At the PBEsol level, Bi_3 on Ru(0001) with every fcc hollow filled by H (most stable structure located, not reacted with the substrate) (remark: the same calculation in r2SCAN+rVV10 missed its lab check) shows a mean adsorption energy per atom relative to free atoms (positive = exothermic) of 3.30 eV. According to HSE06, aluminum on the zirconium site paired with tungsten on the hafnium site (Al_Zr–W_Hf) in ordered Hf0.5Zr0.5O2 (#7) (polar orthorhombic phase, Hf and Zr in alternate (001) planes, charge -1, spin 1, about C1 symmetry, nucleus: O with 1 W at 2.10 Å, 2 Zr at 2.15 to 2.27 Å and 1 Hf at 2.25 Å, 2.1 Å from the atom with the most spin) has an a_iso(¹⁷O) of 1.22 MHz, an anisotropic part b of the ¹⁷O hyperfine interaction (A∥ = a_iso + 2b) of 1.94 MHz, a net spin within the atom's Voronoi cell of 0.061 electrons and a l = 1 component of the spin population in the atom's PAW sphere of 0.013 electrons. At the r²SCAN+rVV10 level, the etch step (*N)2SiF2 + Cl(g) → (*N)SiClF2 + *N• (Cl• breaking the Si-N back bond, from the Si side; once the site has reacted with 1 HF) on amorphous Si3N4 with 4.3 F and 4.3 NH per nm² (1.16 nm² cell, Si site starting with 1.58 and 1.58 Å bonds to F and 1.73 and 1.74 Å bonds to N) (remark: not checked against measurements; one patch of a glass that a learned potential made; one site of one small amorphous model; the surface is metastable, as it has a lower form; without the halogen atom's spin-orbit coupling) shows an E_ads before reaction (negative = bound) of -0.99 eV and a product energy relative to the isolated reactants, at the most favourable site found of -0.85 eV. At the DD-PBE0 on HSE06 geometries level, Tc on Ti's site in rutile TiO2 (P42/mnm) (charge -2, spin 3/2, about Cs symmetry, nucleus: Ti with 6 O at 2.00 to 2.03 Å, 3.58 Å from the atom with the most spin) (remark: hardly checked against measurements for such a metal; this charge is never the stable one; the orbital term is left out, and may be large) shows an axial component of the ⁴⁷Ti hyperfine tensor, (A∥ − a_iso)/2 of 3.52 MHz. According to r2SCAN, vanadium on the silicon site in sinoite (disilicon dinitride oxide) (net magnetization 1 μB (q = 0), 2 μB (q = -1)) (remark: this method missed its lab check) has an E(0/-1) - E_VBM of 2.93 eV and an E_CBM - E(0/-1) of 2.69 eV. According to ωB97M-V//ωB97X-D3(BJ), the gas-phase ligand transfer SiH[N(CH3)2]3 + Zn(C2H5)2 → Si(CH2CH3)[N(CH3)2]3 + ZnH(C2H5) has an Eckart transmission coefficient for the highest-energy transition state at 100 °C of 1, an Eckart transmission coefficient for the highest-energy transition state at 200 °C of 1, an Eckart transmission coefficient for the highest-energy transition state at 300 °C of 1 and an Eckart transmission coefficient for the highest-energy transition state at 400 °C of 1. According to HSE06-D3(BJ)//r²SCAN+rVV10, the etch reaction SnF4(s) + Hacnac(g) → SnF3(acnac)(g) + HF(g) (acnac = 4-iminopent-2-en-2-olate) of bulk SnF4 (I4/mmm) (remark: only r2SCAN+rVV10 has a lab check's verdict) has an overall energy of reaction per atom etched of 1.06 eV. At the level of a mean-field microkinetic model on r²SCAN+rVV10//rev-vdW-DF2 (worse than guessing on published processes), thermal MoSi2 ALD (MoI4 → SiH3CH3) on the Si-terminated (10-11) face of hexagonal-phase MoSi2 (doses: 10 Pa for 2 s then 100 Pa for 10 s, with 5 s purges) (remark: this model missed its lab check; growth from the precursor alone may be false; saturation is unsure, as dense layers rebuild the surface; no growth of MoSi2, with solid C favoured; that may be false, as this functional puts deposition too far uphill) shows a net Mo GPC at 200 °C of 0.095 atoms/nm² and a net Si GPC at 200 °C of 0.00 atoms/nm².